Computed values

transition-state theory on r2SCAN+rVV10 gives the reaction Mo(PhEt)2 → C16H19Mo* + H* (by C-H scission; Mo(PhEt)2 = bis(ethylbenzene)molybdenum) on clean (111) surface of copper (cell footprint 1.48 nm², gas pressure set to 10 Pa) (remark: this method missed its lab check on sticking probabilities; a structure isn't fully relaxed; assumes that the H is carried off; crowded by its periodic images; the adsorbed molecule is an ion; the path was followed in a higher electronic state; the saddle may be that of another motion; with estimated vibrations) a lg(r_net / s⁻¹) per site, competing pathways excluded, T = 150 °C of -5.5, a lg(r_net / s⁻¹) per site, competing pathways excluded, T = 250 °C of -2.0, a lg(r_net / s⁻¹) per site, competing pathways excluded, T = 350 °C of -0.7 and a lg(r_net / s⁻¹) per site, competing pathways excluded, T = 450 °C of -0.6.
optB88-vdW//r2SCAN+rVV10 gives the reaction Mo(CO)2(NO)* + H2 → Mo(CO)(NO)(H2)* + CO on Cu2O(100) with 5.6 bridging OH per nm² (a model of copper's native oxide), carrying the product of O-H* + Mo(MeCp)(CO)2(NO) → O-Mo(CO)2(NO)* + MeCpH (1.43 nm² surface unit cell) (remark: not checked against measurements; a higher saddle may lie on the way; the reference surface relaxed to a lower form; the surface rearranged as it relaxed) an energy of the transition state with respect to the separated reactants of 1.32 eV.
transition-state theory on HSE06-D3(BJ)//r2SCAN+rVV10 gives the reaction O-H* + Hf(NO3)4 → O-Hf(NO3)3* + HNO3 at a full inhibitor layer of acetylacetone (enol) (bound by Hacac + OH* → C5H7O2* + H2O; 3.3 per nm²) on a-HfO2 (6.7 OH/nm²) (cell footprint 1.19 nm², gas pressure set to 10 Pa) (remark: not checked against measurements; one patch of a glass that a learned potential made; the inhibitors move aside, over an unknown barrier; with estimated vibrations) an Arrhenius activation energy for desorption of the gaseous product at 250 °C of 0.59 eV and a log10 k in s⁻¹ for the product desorption step at 250 °C of 11.8.
RPBE//r2SCAN+rVV10 gives the reaction MoO2Cl2 → MoO2Cl* + Cl* on clean NiSi(010) (Pnma setting, b the shortest axis) (1.13 nm² surface unit cell) (remark: not checked against measurements; the slab has a lower form) an energy of the adsorbed products relative to the separated reactants of -1.88 eV.
transition-state theory on optB88-vdW//r2SCAN+rVV10 gives the reaction [C5H4N]* + Mo(cht)(CO)3 → [C5H4N]Mo(cht)(CO)2* + CO (Mo(cht)(CO)3 = tricarbonyl(cycloheptatriene)molybdenum) at a full inhibitor layer of pyridine (bound by pyridine → C5H4N* + ½ H2; 4.7 per nm²) on clean (110) surface of tungsten (cell footprint 1.48 nm², gas pressure set to 10 Pa) (remark: not checked against measurements; a higher saddle may lie on the way; a spectator ligand has slipped on or left its metal; an unconfirmed saddle; with estimated vibrations) a lg(r_net / s⁻¹) per site, competing pathways excluded, T = 150 °C of -29.4, a lg(r_net / s⁻¹) per site, competing pathways excluded, T = 250 °C of -24.7 and a lg(r_net / s⁻¹) per site, competing pathways excluded, T = 350 °C of -21.4.
transition-state theory on HSE06-D3(BJ)//r2SCAN+rVV10 gives H2 adsorbed on amorphous Ta2O5 with 4.7 OH per nm², carrying the product of O-H* + Ru(dmpd)2 → O-Ru(dmpd)* + Hdmpd (1.27 nm² cell, gas at 10 Pa) (remark: not checked against measurements; one patch of a glass that a learned potential made; the precursor's own reaction is doubtful; the reference surface relaxed to a lower form; the slab has a lower form) a log10 of the equilibrium fractional coverage of the molecular (non-dissociated) precursor state at 250 °C, ignoring its reactions of -7.2.
transition-state theory on optB88-vdW//r2SCAN+rVV10 predicts that the reaction N-H* + Ru(EtCp)2 → N-Ru(EtCp)* + EtCpH (Ru(EtCp)2 = bis(ethylcyclopentadienyl)ruthenium) on non-crystalline Si3N4 with areal densities of 4.3 F and 4.3 NH per square nanometre (cell footprint 1.16 nm², gas pressure set to 10 Pa) (remark: not checked against measurements; its edge-sharing tetrahedra may be unusually reactive; one patch of a glass that a learned potential made; the slab has a lower form) has an Arrhenius activation energy for desorption of the gaseous product at 250 °C of 1.66 eV and a log10 k in s⁻¹ for the product desorption step at 250 °C of 3.6.
HSE06-D3(BJ)//r2SCAN+rVV10 gives tricarbonyl(trimethylenemethane)ruthenium adsorbed on a full inhibitor layer of octylphosphonic acid (bound by OctPO3H2 + OH* → PC8H18O3* + H2O; 4.1 per nm²) on a-SiO2 (4.1 OH/nm²) (1.45 nm² surface unit cell) (remark: not checked against measurements; one patch of a glass that a learned potential made; the slab has a lower form) an energy change on adsorption of the intact molecule (negative if bound) of -0.55 eV.
r2SCAN+rVV10 gives the reaction LaCp3 → La(C5H5)2* + C5H5* (LaCp3 = tris(cyclopentadienyl)lanthanum) at a full inhibitor layer of aniline (bound by aniline → C6H6N* + ½ H2; 4.5 per nm²), less one molecule per cell, on bare TiN(100) slab (1.78 nm² surface unit cell) (remark: not checked against measurements; from a constrained structure, not a true saddle; its electronic state is in doubt; the inhibitors move aside, over an unknown barrier) an energy of the transition state with respect to the separated reactants of 4.25 eV, a surface reaction barrier starting from the adsorbed state of 5.21 eV and a TS energy on the inhibited surface relative to that on the uninhibited surface, each at its best site of 5.02 eV.
transition-state theory on optB88-vdW//r2SCAN+rVV10 (no better than guessing on published processes) predicts that the initial uptake of TiI4 with no inhibitor on bare Cu(111) versus methylated amorphous SiO2 (SiOCH model) with 2.8 Si-CH3 per nm² and 1.4 OH per nm² (partial pressure of the precursor: 10 Pa) (remark: r2SCAN+rVV10 missed its lab check on sticking probabilities; first steps on ideal surfaces, not a film's selectivity; one patch of a glass that a learned potential made; the limits are for a further step that takes 1 s or no time; the slab may have a lower form; this approach missed its lab check on selectivity; uptake on Cu(111) may be too high) has a lower estimate of log10 of the relative uptake rate, Cu(111) vs. SiOCH, at T = 550 °C of -0.4 and a log10(uptake rate on Cu(111) / uptake rate on SiOCH) at 550 °C, upper limit of 2.9.
transition-state theory on optB88-vdW//r2SCAN+rVV10 predicts that the reaction [C6H6N]* + Ru(tmm)(CO)3 → [C6H6N]Ru(tmm)(CO)2* + CO (Ru(tmm)(CO)3 = tricarbonyl(trimethylenemethane)ruthenium) at a full inhibitor layer of aniline (bound by aniline + OH* → C6H6N* + H2O; 3.6 per nm²) on wurtzite CoO(0001) with 5.7 bridging OH per nm² (a model of native cobalt oxide) (cell footprint 1.40 nm², gas pressure set to 10 Pa) (remark: not checked against measurements; from a constrained structure, not a true saddle; this method nearly closes the oxide's gap; with estimated vibrations) has a decadic logarithm of the rate coefficient in s⁻¹ for reaction out of the adsorbed state at 250 °C of -26.3.
r2SCAN+rVV10 gives MoCl5 adsorbed on a full inhibitor layer of (dimethylamino)trimethylsilane (bound by SiMe3(NMe2) + H* → SiC3H9* + C2H7N; 3.3 per nm²) on Si0.5Ge0.5(100) terminated with OH on the Si atom and H on the Ge atom of every dimer, on alternate sides of the row (1.22 nm² surface unit cell) (remark: not checked against measurements; one random arrangement of the alloy) an energy change on adsorption of the intact molecule (negative if bound) of -0.75 eV.